Q: What does r2SCAN give for the (110) twin boundary in monoclinic ZrO2 (remark: not checked against measurements; a lower structure may exist)?
A: The grain boundary energy is 0.455 J/m2 and the grain boundary excess volume per unit area is 0.00 Å.

Task: estimate the PBEsol result for the 83-degree asymmetric boundary where the (1 0 -1) face of one C11b WSi2 grain meets the (-3 3 -2) face of another (remark: not checked against measurements).
Answer: grain boundary energy 1.79 J/m2

Task: estimate the PBEsol result for the asymmetric Σ9 [1-10] tilt boundary in face-centred cubic iridium with boundary plane (771) in one grain and (-5-57) in the other (remark: the same calculation in r2SCAN missed its lab check; may depend on the cell's size).
Answer: grain boundary energy 1.574 J/m2

Q: What does RPBE give for the Σ55 (9-52)[11-2] symmetric tilt grain boundary in bcc W (remark: the same calculation in r2SCAN missed its lab check)?
A: The grain boundary energy is 2.590 J/m2.